Simulation summary

- a Si dangling bond (backed by two N and one O) near the interface of Si4O5N2 on Si(001), 1.9 Å into the amorphous Si4O5N2 from interface 1, total charge 0, reaction: Si• + H2O → Si-OH + H: HISS (remark: one path at one site in one model; an end point may not be fully relaxed; more than one step, with one saddle converged; not checked against measurements) energy of the transition state relative to the neutral dangling bond alone and H2O in the gas 0.47 eV
- Si-centred dangling bond with mixed Si₂Ge back-bonding in HfO2/SiO2/Si0.75Ge0.25(001) strained to Si, 0.4 Å into the Si0.75Ge0.25 from interface 1, the upper (001) face of Si0.75Ge0.25 against SiO2, total charge 0, reaction: Si• + H2O → Si-OH + H: HSE06 (remark: one path at one site in one model; the released atom ends up bonded, not free; not checked against measurements) energy of the transition state relative to the neutral dangling bond alone and H2O in the gas 0.98 eV
- Si_2O≡Si dangling bond near the Si(001)/Al2O3 interface, 0.6 Å into the Si from interface 2, the lower (001) face of Si against Al2O3, total charge 0, reaction: Si• + H2O → Si-OH + H: r²SCAN+rVV10 (remark: one path at one site in one model; a route with other bond changes is lower; the released atom ends up bonded, not free; not checked against measurements) energy of the transition state relative to the neutral dangling bond alone and H2O in the gas 0.25 eV
- Si(110)/SiO2 system, Si dangling bond (backed by three Si, a centre of the Pb family) near the interface, 0.7 Å into the Si from interface 2, total charge 0, reaction: Si• + H2O → Si-OH + H: r2SCAN (remark: one path at one site in one model; the bonds that change differ from those named; the released atom ends up bonded, not free; not checked against measurements) energy of the transition state relative to the neutral dangling bond alone and H2O in the gas 1.06 eV
- Ge_2O≡Ge dangling bond near the Ge(001)/GeO2 interface, 0.9 Å into the Ge from interface 1, total charge 0, reaction: Ge• + H2O → Ge-OH + H: r²SCAN+rVV10 (remark: one path at one site in one model; the released atom ends up bonded, not free; an end point may not be fully relaxed; more than one step, with one saddle converged; not checked against measurements) energy of the transition state relative to the neutral dangling bond alone and H2O in the gas 1.38 eV
- a Si dangling bond (backed by two O and one Ge) near the interface of SiO2 on Ge(001), 1.1 Å into the amorphous SiO2 from interface 2, total charge 0, reaction: Si• + H2O → Si-OH + H: RPBE (remark: one path at one site in one model; the released atom ends up bonded, not free; more than one step, with one saddle converged; not checked against measurements) energy of the transition state relative to the neutral dangling bond alone and H2O in the gas 0.76 eV
- Si dangling bond back-bonded to three O atoms near the interface of SiO2 on Si0.5Ge0.5(001) strained to Si, 3.6 Å into the amorphous SiO2 from interface 2, total charge 0, reaction: Si• + H2O → Si-OH + H: HSE06 (remark: one path at one site in one model; an end point may not be fully relaxed; more than one step, with one saddle converged; not checked against measurements) energy of the transition state relative to the neutral dangling bond alone and H2O in the gas 0.34 eV
- As dangling-bond defect (two Ga back bonds) in the near-interface region of the Al2O3/GaAs(001) stack with As-terminated GaAs, 0.7 Å into the GaAs from interface 1, the upper As-terminated (001) face of GaAs against Al2O3, total charge 0, reaction: among the atoms of As• + H2O, a step that breaks O-H and forms As-H and Al-O: r²SCAN+rVV10 (remark: one path at one site in one model; a more direct path may be much lower; not checked against measurements) energy of the transition state relative to the neutral dangling bond alone and H2O in the gas -0.64 eV
- threefold-coordinated Ga atom with one dangling bond and three N neighbours, near the interface between SiO2 and the polar faces of GaN, 0.7 Å into the GaN from interface 1, the Ga face, (0001), of GaN against SiO2, total charge 0, reaction: Ga• + H2O → Ga-OH + H: r²SCAN+rVV10 (remark: one path at one site in one model; the released atom ends up bonded, not free; more than one step, with one saddle converged; not checked against measurements) energy of the transition state relative to the neutral dangling bond alone and H2O in the gas -0.02 eV
- Ga DB (As_2O back-bonded) near Al2O3/In0.5Ga0.5As(001) with cation termination, 0.5 Å into the In0.5Ga0.5As from interface 1, the upper cation-terminated (001) face of In0.5Ga0.5As against Al2O3, total charge 0, reaction: Ga• + H2O → Ga-OH + H: HSE06 (remark: one path at one site in one model; the dangling bond's spin starts on another atom; the released atom ends up bonded, not free; not checked against measurements) energy of the transition state relative to the neutral dangling bond alone and H2O in the gas 0.75 eV
- a Si dangling bond (backed by two Si and one O) near the interface of HfO2/SiO2 on Si(001), 0.6 Å into the Si from interface 1, the upper (001) face of Si against SiO2, total charge 0, reaction: Si• + H2O → Si-OH + H: LC-ωPBE (remark: one path at one site in one model; the released atom ends up bonded, not free; an end point may not be fully relaxed; not checked against measurements) energy of the transition state relative to the neutral dangling bond alone and H2O in the gas 0.84 eV
- threefold-coordinated Si atom with one dangling bond and three N neighbours, near the interface between Si3N4 and the polar faces of GaN, 1.0 Å into the amorphous Si3N4 from interface 2, the N face, (000-1), of GaN against Si3N4, total charge 0, reaction: Si• + H2O → Si-OH + H: RPBE (remark: one path at one site in one model; the released atom ends up bonded, not free; no saddle lies above both ends; not checked against measurements) energy of the transition state relative to the neutral dangling bond alone and H2O in the gas 1.36 eV
- near-interface dangling-bond defect on a C atom bonded to three Si atoms, in SiO2 on the polar (0001)/(000-1) surfaces of 4H-SiC, 0.8 Å into the 4H-SiC from interface 2, the C face, (000-1), of 4H-SiC against SiO2, total charge 0, reaction: C• + H2O → C-OH + H: HISS (remark: one path at one site in one model; the released atom ends up bonded, not free; an end point may not be fully relaxed; not checked against measurements) energy of the transition state relative to the neutral dangling bond alone and H2O in the gas 3.17 eV, energy of the final state relative to the neutral dangling bond alone and H2O in the gas 2.10 eV
- Si(001)/Si2N2O system, Si dangling bond (backed by three Si, a centre of the Pb family) near the interface, 0.8 Å into the Si from interface 1, total charge 0, reaction: Si• + H2O → Si-OH + H: r2SCAN (remark: one path at one site in one model; the bonds that change differ from those named; the released atom ends up bonded, not free; not checked against measurements) energy of the transition state relative to the neutral dangling bond alone and H2O in the gas 0.93 eV
- a Si dangling bond (backed by three Si) near the interface of SiO2 on Si0.75Ge0.25(001) strained to Si, 0.8 Å into the Si0.75Ge0.25 from interface 2, total charge 0, reaction: Si• + H2O → Si-OH + H: r2SCAN (remark: one path at one site in one model; the bonds that change differ from those named; the released atom ends up bonded, not free; not checked against measurements) energy of the transition state relative to the neutral dangling bond alone and H2O in the gas 0.78 eV, energy of the final state relative to the neutral dangling bond alone and H2O in the gas -0.17 eV